Calculated properties

formula & system & method & q_ads (Bader) [e] & work function change upon adsorption, ΔΦ [eV] & highest unscaled harmonic adsorbate frequency ω_max [cm-1] \\
\hline
SiH2I2 on the Ni-terminated (100) surface of δ-Ni2Si (axes b < a < c) bearing 13.4 Si atoms per nm² & slab area 1.05 × 10⁻¹⁴ cm² per cell & rev-vdW-DF2 & 0.02 & -0.37 & 2193 \\
CH3CH2O on the (111) surface of iridium precovered with 2.9 PF3 species per nm² & slab area 1.03 × 10⁻¹⁴ cm² per cell & rev-vdW-DF2 & -0.36 & -0.53 & 3021 \\